Computed values

Task: estimate the rev-vdW-DF2 result for HfTi3S2Se4Te2 [Cm].
Answer: mixing energy relative to Hf₂SSe₂Te and Ti₂SSe₂Te in the Pm structure 16.06 meV per atom